CH3CO_ads → CH3C_ads + O_ads on aluminum-terminated RuAl(100) by RPBE//rev-vdW-DF2 (remark: not checked against measurements) -> ΔEr (each adsorbed species calculated separately) 0.40 eV
IrH(PF3)4* decomposition to IrH(PF3)3* + PF3* on an Si-terminated IrSi(011) slab with axes labelled so that b < a < c by RPBE//rev-vdW-DF2 (remark: this method puts whole depositions too far uphill) -> ΔEr (each adsorbed species calculated separately) -1.73 eV
SiH2F2* dissociation to SiH2F* + F* at the (111) surface of molybdenum by r2SCAN+rVV10//rev-vdW-DF2 (remark: not checked against measurements) -> ΔEr (each adsorbed species calculated separately) -1.24 eV
bare Ru(0001) surface, reaction [C2H3O2]* + Ru(dmbd)(CO)3 → [C2H3O2]Ru(dmbd)(CO)2* + CO (Ru(dmbd)(CO)3 = tricarbonyl(2,3-dimethylbutadiene)ruthenium) at a full inhibitor layer of acetic acid (bound by AcOH → C2H3O2* + ½ H2; 7.6 per nm²), in-plane cell area 1.57 nm² by rev-vdW-DF2//r2SCAN+rVV10 (remark: not checked against measurements) -> energy change of reaction from isolated reactants to adsorbed products 1.86 eV, reaction energy to the fully separated products, referenced to the separated reactants 1.88 eV
AlH(N(CH3)3)(ads) → AlH(ads) + N(CH3)3(ads) on IrAl(110) (Al/Ir-terminated) by r2SCAN+rVV10//rev-vdW-DF2 (remark: this method puts whole depositions too far uphill; a bond is so stretched that an adsorbate may be little more than its pieces) -> ΔEr (each adsorbed species calculated separately) 0.47 eV
cyclo[CH(O)CH2CH2CHCHCH2CH2CH]* → cod* + O* on Cu(111), cod: 1,5-cyclooctadiene by optB88-vdW//rev-vdW-DF2 (remark: not checked against measurements) -> ΔEr (each adsorbed species calculated separately) -0.10 eV
SiClI2(a) → SiI2(a) + Cl(a) on the Si-terminated (111) face of TiSi2, Strukturbericht C54 by RPBE//rev-vdW-DF2 (remark: not checked against measurements) -> ΔEr (each adsorbed species calculated separately) 0.05 eV
2×1-reconstructed clean Si(001), reaction 2 Sb (top layer) → Sb2(g) + a dimer vacancy (desorption of a group V dimer) at the two atoms of one dimer (bare Sb and bare Sb), in-plane supercell area 2.36 nm² by HSE06-D3(BJ)//r2SCAN+rVV10 (remark: not checked against measurements; its electronic state is in doubt) -> overall reaction energy, products separated 6.42 eV
formation of AlCl2* and CH3CH(CH2)CH3* from Al(CH3CH(CH2)CH3)Cl2* on the Al3Ta(110) surface terminated by aluminum by r2SCAN+rVV10//rev-vdW-DF2 (remark: this method puts whole depositions too far uphill) -> ΔEr (each adsorbed species calculated separately) 0.71 eV
the reaction H2* → 2 H* on Si-terminated PtSi(011) (axes b < a < c) by rev-vdW-DF2 (remark: not checked against measurements) -> ΔEr (each adsorbed species calculated separately) -1.23 eV
PF2O* dissociation to PF2* + O* at the (211) surface of rhodium by optB88-vdW//rev-vdW-DF2 (remark: not checked against measurements) -> ΔEr (each adsorbed species calculated separately) 0.35 eV
bare TiN(100), reaction EtOH → C2H5O* + H* (by C-H scission, on the surface's metal atoms; EtOH = ethanol), 1.16 nm² cell by r2SCAN+rVV10 (remark: not checked against measurements) -> energy change of reaction from isolated reactants to adsorbed products -0.38 eV